Calculated properties

InGaZnO₄ in the amorphous state, O atom (of a hydroxyl; neighbours Zn at 1.96 Å (which has 4 O), Ga at 2.01 Å (4 O); H at 0.980 Å; 0.98 Å from the defect) at interstitial H (charge -1; as a hydroxyl; nearest metals Ga at 2.6 Å, Zn at 2.6 Å, Zn at 2.7 Å, In at 3.0 Å and Ga at 3.2 Å) by r²SCAN ΔSCF (remark: a learned potential made the glass; it may ionize in a larger cell; metals trap two of the electrons, and in HSE06 such forms are almost never as stable as charge +1; includes a lasting rearrangement of the glass; without the cell's charged background, about 0.2 eV higher per unit of positive charge) -> core-electron binding energy shift ΔCEBE of O 1s from the O mean in the defect-free film 0.43 eV
cubic BAs in F-43m, Si on B's site by r2SCAN meta-GGA -> dNN(Si–As) at q = +1 2.24 Å, Si displacement from the ideal lattice site, charge state +1 0.02 Å
otherwise hydrogen-covered silicon (110) surface, reaction GeH3* → GeH* + H2(g) (elimination from an adsorbed fragment; the group's H leaves with one of its own H atoms) at two bonded surface atoms (Ge-GeH3 and Ge-H), 1.25 nm² simulation cell by ωB97M-V//r²SCAN+rVV10 (remark: not checked against measurements; the surface rearranged as it relaxed) -> energy of reaction to the separated products 1.59 eV, ΔE(ads. products), pre-desorption reaction energy 1.42 eV, energy cost of desorbing the gaseous product from the surface 0.16 eV
bare Ru(0001) surface, (cyclopentadienyl)tris(dimethylamido)hafnium adsorbed on a full inhibitor layer of hexafluoroacetylacetone (enol) (bound by Hhfac → C5HO2F6* + ½ H2; 2.5 per nm²), 1.57 nm² surface unit cell, gas-phase pressure of 10 Pa by transition-state theory on rev-vdW-DF2//r²SCAN+rVV10 (remark: not checked against measurements; with estimated vibrations) -> log10 of the equilibrium fractional coverage by the intact molecule at 250 °C, ignoring reactions -9.4
gaseous AsH, name: arsenic monohydride by ωB97M-V//ωB97X-D3(BJ) -> As 4p character of the orbital vacated on vertical ionization 99 %, rms radius of the orbital vacated by ionization without geometry relaxation 1.4 Å
amorphous MoO3 with 4.1 OH per nm² (a model of molybdenum's native oxide) versus methylated amorphous SiO2 (a model of SiOCH), with 2.8 Si-CH3 and 1.4 OH per nm², initial uptake of bis(ethylcyclopentadienyl)ruthenium with no inhibitor, precursor at 10 Pa by transition-state theory on rev-vdW-DF2//r²SCAN+rVV10 (no better than guessing on published processes) (remark: this method missed its lab check on sticking probabilities; first steps on ideal surfaces, not a film's selectivity; one patch of a glass that a learned potential made; the limits are for a further step that takes 1 s or no time; the slab may have a lower form; this approach missed its lab check on selectivity; uptake on SiOCH may be too high) -> lower bound on log10 of the oxidized Mo:SiOCH uptake-rate ratio at 150 °C 12.2, upper bound on log10(rox-Mo/r_SiOCH) at 150 °C 22.0
parallel bilayer of SnS2 on H-MoTe2 in AbA CaB stacking, stacking written from the bottom layer up, anion sites capitalized, lattice mismatch fully accommodated by strain by rev-vdW-DF2 (remark: not checked against measurements; rough, as the gap is nearly or fully closed) -> electrostatic potential of the top vacuum region relative to the bottom one -226.2 mV, wavenumber of the rigid-layer shear mode 13.1 cm-1, layer-breathing phonon frequency with the layers treated as rigid 27.1 cm-1
m-ZrO₂(1̄11) hydroxylated with 4.5 bridging OH nm⁻², reaction [C5H13O2Si]* + Ru(tmm)(CO)3 → [C5H13O2Si]Ru(tmm)(CO)2* + CO (Ru(tmm)(CO)3 = tricarbonyl(trimethylenemethane)ruthenium) at a full inhibitor layer of trimethoxy(propyl)silane (bound by Si(nPr)(OMe)3 + H* → SiC5H13O2* + CH4O; 2.3 per nm²), less one molecule per cell,, 1.33 nm² surface unit cell, gas-phase pressure of 10 Pa by transition-state theory on HSE06-D3(BJ)//r²SCAN+rVV10 (remark: not checked against measurements; from a constrained structure, not a true saddle; with estimated vibrations) -> log k (base 10, k in s⁻¹) for the surface reaction from the adsorbed state at 250 °C -23.5